Simulation summary

monoclinic hafnium dioxide, tungsten replacing hafnium neighboring hydrogen at an interstitial site, charge +1, spin 1, about C1 symmetry, nucleus: O with 1 W at 2.12 Å and 3 Hf at 2.15 to 2.27 Å, 2.12 Å from the atom with the most spin by HSE06 => Fermi contact hyperfine coupling a_iso of ¹⁷O -0.53 MHz, anisotropic ¹⁷O hyperfine coupling constant b (A∥ = a + 2b) -2.78 MHz, ¹⁷O CQ -1.84 MHz, nuclear quadrupole coupling asymmetry η 0.39, net unpaired spin inside the atomic Voronoi polyhedron 0.059 electrons, local p-channel spin population (PAW-sphere projection) 0.017 electrons